DFT results

compound, symmetry, case, method, remark, result
outward diffusion of F at the stepped Rh(211) surface, -, "1.4 F atoms/nm², from its most stable site up to 2.15 Å deep to that on the surface", r2SCAN+rVV10 on rescaled rev-vdW-DF2 geometries, not checked against measurements; the slab may have a lower magnetic state; a host atom moved far off its site; the saddle leads to a state with a displaced host atom, overall ΔE‡ (no ZPE correction) 0.01 eV
Langmuir–Hinshelwood step H* + Ru(CH3CH(CH2)CH3)Cl3* → CH3CH(CH3)CH3* + RuCl3* on RuAl(110) (Al/Ru-terminated), -, -, rev-vdW-DF2, this method puts whole depositions too far uphill, "reaction energy relative to isolated adsorbed species, without coadsorbate interactions 0.53 eV"
low-density amorphous InGaZnO4 (4.75 g/cm³), -, "O atom (bonded to 1 Ga and 2 Zn; 3.98 Å from the defect) at interstitial H (charge -1; as a hydroxyl; nearest metals In at 2.5 Å, Zn at 2.7 Å, Zn at 2.7 Å, In at 3.6 Å and Ga at 3.6 Å)", HSE06 on r2SCAN geometries, "such values missed their lab check; a learned potential made the glass; metals trap two of the electrons, and in HSE06 such forms are almost never as stable as charge +1", ¹⁷O quadrupole coupling constant (C_Q) 4.76 MHz
HfSiO4, "I4_1/amd, #141", "antimony substituting for hafnium, net spin moment: 0 μB for charge +1, 1 μB for charge 0", HISS, one charge is never the lowest (negative U); such values missed their lab check, emission linewidth at 0 K for electron capture by the +1 charge state 0.75 eV; emission linewidth at 0 K for hole capture by the 0 charge state 0.67 eV
"amorphous multicomponent oxide with In, Ga and Zn cations in a mole ratio of 2:1:3", -, "O atom (bonded to 3 In and 1 Zn at 2.10 to 2.43 Å), defect-free quenched configuration #7", LAK on r2SCAN geometries, "such values missed their lab check; a learned potential made the glass; the sign means little, as η is near 1", ¹⁷O quadrupole coupling constant (C_Q) 3.09 MHz
rutile TiO2, P42/mnm, "Os on Ti's site, net spin 3 μB at charge +1 and 2 μB at charge 0", DD-r2SCAN, depends on the cell's size; such values missed their lab check, "structural relaxation energy of the q = +1 state from the atomic positions of the q = 0 state 0.92 eV; HR factor, q = +1, starting at the q = 0 geometry 20; effective mode energy in charge state +1, one-dimensional +1/0 configuration coordinate 38 meV; structural relaxation energy of the q = 0 state from the atomic positions of the q = +1 state 0.81 eV; HR factor, q = 0, starting at the q = +1 geometry 18; effective mode energy in charge state 0, one-dimensional +1/0 configuration coordinate 35 meV"
neutral aqueous hydrolysis of Hf(OH)3–OHf(OH)3 (a cluster mimicking HfO2) at the Hf–O bond, -, "etchant at 1 mol/L, no additional explicit waters, hydrolysis path", r2SCAN-D4/SMD//B3LYP-D4, "this method missed its lab check; the change with temperature is unreliable; the metal has fewer neighbors than in many solids, so may react far more easily than its film; the metal may hold too few waters; ωB97M-V's barriers on metals are below measured ones; forms with a further bridge, which can be much lower, were left out", log10(k_Eyring/s⁻¹) per bond at 80 °C in pure water 5.4; log10(k_Eyring/s⁻¹) per bond at 160 °C in pure water 6.8
isolated C adatom on Au(100), -, -, r2SCAN+rVV10, this method missed its lab check on barriers, lowest-barrier direction's hop activation energy 0.607 eV
amorphous indium-gallium oxide (1:5 In:Ga), -, "O atom (neighbours Ga at 1.78 Å (which has 4 O), Ga at 1.86 Å (5 O); 2.41 Å from the defect) at an O vacancy (charge +2; the missing O was bonded to 3 Ga; nearest metals Ga at 1.9 Å, Ga at 2.2 Å, Ga at 2.8 Å, Ga at 3.0 Å and Ga at 3.3 Å)", HSE06 on r2SCAN geometries, such values missed their lab check; a learned potential made the glass; includes a lasting rearrangement of the glass, ¹⁷O quadrupole coupling constant (C_Q) 4.49 MHz; asymmetry ηQ of the quadrupole coupling tensor 0.63
"amorphous multicomponent oxide with In, Ga and Zn cations in a mole ratio of 2:1:2", -, "O atom (bonded to 3 In and 1 Zn; 3.00 Å from the defect) at an O vacancy (charge +2; the missing O was bonded to 1 In, 1 Ga and 2 Zn; nearest metals Ga at 2.1 Å, Zn at 2.4 Å, In at 2.6 Å, Zn at 2.8 Å and In at 3.1 Å)", HSE06 on r2SCAN geometries, such values missed their lab check; a learned potential made the glass; includes a lasting rearrangement of the glass, ¹⁷O quadrupole coupling constant (C_Q) 4.04 MHz
HCOOH adsorbed on the Ir(111) surface precovered with 2.9 × 10^14 CH2CHCH2/cm², -, surface cell area 1.03 nm², RPBE//rev-vdW-DF2, the same calculation in rev-vdW-DF2 missed its lab check on clean surfaces, chemisorption or physisorption energy (negative if bound) 0.35 eV; shift in adsorption energy vs. the clean surface (positive if weaker) 0.40 eV
wurtzite AlN, "P6_3mc, #186", "calcium-hafnium pair (Ca_Al–Hf_Al), charge -1, spin 1/2, about C1 symmetry, nucleus: Hf with 5 N at 2.01 to 2.89 Å, part of the defect and with the most spin", DD-PBE0 on HSE06 geometries, "hardly checked against measurements for such a metal; the orbital term is left out, and may be large; the isotropic part lacks core polarization", A_iso(¹⁷⁷Hf) 127 MHz; axial part (A∥ − A_iso)/2 of the ¹⁷⁷Hf hyperfine tensor 21.2 MHz